First-principles data

We ran rVV10 on TiNi2Zn (space group P4/mmm) and found that its mean density of states in a window of roughly ±0.2 eV centred on E$_{F}$ is 0.863 states/eV per atom, its mean magnitude of the group velocity on the Fermi surface is 2.943 10⁵ m/s, its isotropic shear modulus μ (Hill approximation) is 46.27 GPa, its Hill Young's modulus E$_{H}$ is 125.4 GPa, its C$_{11}$ is 175.2 GPa and its C$_{12}$ is 141.2 GPa.
When Ag2 Pd5 Te1 (space group I4mm) (uniaxial strain ∥ [001]: -1.2%) is calculated with optB88-vdW, the mean density of states in a window of roughly ±0.2 eV centred on E$_{F}$ is 0.455 states/eV per atom.
We ran GGA-PBEsol on Co5 Ge3 (space group Cmmm) (under biaxial strain of +2.4% in the (010) plane, other dimensions fixed) and found that its average nearest-neighbor distance is 2.428 Å, its shortest center-to-vertex distance in the Co coordination polyhedron is 2.355 Å and its largest Co–ligand distance in the first coordination shell is 2.805 Å.
We ran HSE06 on MgZn2O3 (space group P-3m1) (+1.6% biaxial strain in the (0001) plane, other dimensions held) and found that its average nearest-neighbor distance is 2.147 Å, its shortest center-to-vertex distance in the Zn coordination polyhedron is 2.158 Å and its largest Zn–ligand distance in the first coordination shell is 2.166 Å.
When Cd2 Hg2 Se5 Zn1 (space group I$\bar{4}$m2) (uniaxial strain ∥ [001]: +2%) is calculated with Stillinger-Weber (force field), the strain energy per atom is 1.790 meV atom⁻¹ and the σ (uniaxial, tension positive) is 1.081 GPa.
When Mn2IrO4 (space group Imma) (Imma order with 62% unlike pairs) is calculated with r²SCAN (remark: not the ground state), the computed band gap E$_{g}$ is 0.00 eV.
When Ge3Si2C (space group Cm) is calculated with PET-OMAD-S (machine-learned potential), the E$_{form}$ is 0.23 eV per atom.
We ran HSE06 on Cd3CaO4 (space group Cmmm) (-0.5% biaxial strain in the (001) plane) and found that its largest Cd–ligand distance in the first coordination shell is 2.377 Å and its relative change in the (001) interplanar spacing is 0.465 %.
We ran vdW-DF-cx on La8IrRuZn6 (space group Cmmm) (at 2 GPa) and found that its mean density of states in a window of roughly ±0.4 eV centred on E$_{F}$ is 0.768 states/eV per atom.
When Sc5HfN5 (space group C2/m) is calculated with MACE-MPA-0 (machine-learned potential), the mean atomic volume is 12.6 A^3/atom.
We ran GGA-PBEsol on Ag1 Ni2 Sc4 Zn1 (space group R$\bar{3}$m) and found that its mean atomic volume is 16.9 A^3/atom.
We ran EAM (force field) on Co1 Fe5 Pt4 (space group Cmmm) and found that its isotropic shear modulus μ (Hill approximation) is 50.15 GPa, its Hill Young's modulus E$_{H}$ is 138.4 GPa, its Poisson's ratio ν$_{H}$ in the Hill approximation is 0.380, its longitudinal wave velocity of the polycrystalline aggregate is 4.172 km s⁻¹, its shear sound speed (polycrystalline) is 1.834 km s⁻¹ and its Debye temperature derived from elastic moduli is 265.9 K.